DFT results

- cubic HgCd₃S₄ in P4̄3m, N on the S site: r2SCAN+rVV10 with HSE06 band edges (remark: further charges may be stable) (3+/2+) thermodynamic transition level above the valence band edge 0.15 eV, (3+/2+) thermodynamic transition level below the conduction band edge 1.51 eV, (2+/-) thermodynamic transition level above the valence band edge 0.42 eV, (2+/-) thermodynamic transition level below the conduction band edge 1.24 eV
- corundum (alumina), interstitial Cu complexed with Mg on the Al site: r2SCAN (remark: Mg_Al–Cu_i can rearrange into a lower defect) (+/0) thermodynamic transition level above the valence band edge 2.55 eV